Computed values

compound  symmetry  method  magnetization M [μ_B/atom]
LiVAs2O7  P21  r²SCAN  0.2